DFT results

[DFT-PBEsol] CrPO5, Si substituting for P in a sheet, 1 in 4: computed energy separation between the highest filled and lowest empty states = 0.000 eV
[BEEF-vdW] Mg6PtGa2 (P-62m), (10-10) surface, 13.4 Å film (remark: doubtful: it includes the strain energy of another functional's geometry): specific surface energy = 0.83 J m-2
[DFT-r2SCAN] Ti5NbAl2C4 (#156), neutral antisite Ti on the Al sublattice (TiAl) (next to 6 Al, 3 Nb and 3 Ti), 48-atom cell, chemical potentials of the pure elements: energy of formation = 1.10 eV
[DFT-PBEsol] In3GaAs4 (Pm), neutral As interstitial, 32-atom cell: total spin magnetic moment of the cell = 0.926 Bohr magnetons, largest atomic spin magnetic moment = 0.211 Bohr magnetons
[MS1] wolframite-type ScTaO4, substitutional Hf impurity at the Sc site (HfSc), 1 in every 4 substituted (remark: doubtful: it includes the strain energy of another functional's geometry): substitution energy = 1.86 eV
[DFT-PBEsol] PdIn (#191), substitutional Mg impurity at the In site (MgIn) (site 2 of 2), 1 in every 18 substituted: density of states within about 0.4 eV of the Fermi energy = 0.384 states/eV per atom
[DFT-PBEsol] Y5NiAu4 (P4/mmm): E_f = -0.75 eV/atom
[DFT-r2SCAN] Mg3InLa2PtLi (#8) (remark: doubtful: the cell and its end members may not have kept one structure): alloy formation enthalpy from the Amm2 parent compounds Mg4La2PtLi and In4La2PtLi = -11.81 meV/atom
[HSE06+D3] TeAsI (#11), sheet, layer count 4: electron affinity χ = 4.36 eV
[DFT-r2SCAN] Zr4N5 (#12), neutral vacancy on the N sublattice (VN) (6-fold site), supercell of 27 atoms, under nitrogen-rich conditions: energy of formation = 4.14 eV
[HISS] Ca3TaN3 (#63): computed lowest direct band-gap energy E_dir = 1.290 eV
[AM05] Pb7SnS8 (#123), neutral antisite S on the Pb sublattice (SPb) (site 4 of 4), 32-atom cell, chemical potentials of the pure elements (remark: doubtful: the cell's symmetry or starting geometry may have kept it from a lower structure): energy of formation = 3.91 eV
[DFT-r2SCAN] Zn3SSe2 (#9): computed Eg = 2.10 eV
[DFT-PBEsol] AuInCr4S8 (#216), neutral vacancy on the Cr sublattice (VCr), 28-atom cell, chemical potentials of the pure elements: energy of formation = 2.91 eV
[HISS] TiS2I2 (#2), sheet, layer count 2: valence band maximum below the vacuum level = 6.70 eV
[DFT (LDA)] HgBiAs(11-20) surface (#156), 8.2 Å thick (remark: doubtful: it includes the strain energy of another functional's geometry): specific surface energy = 0.43 J m-2